DFT results

ZrAuAl (#194)
functional: HSE
K0: 137 GPa

La2SSeH2 (#164)
functional: vdW-DF3-opt2
K0: 79 GPa